First-principles data

| Formula | Symmetry | Functional | Formation energy [eV/atom] |
|---|---|---|---|
| tetragonal BeZn$_{3}$O$_{4}$ | I-42m | MS-PBEl | -1.6 |
| orthorhombic Sr$_{2}$Y$_{2}$AgAuSe$_{2}$Te$_{4}$ | Amm2 | SevenNet-0 (machine-learned potential) | -1.3 |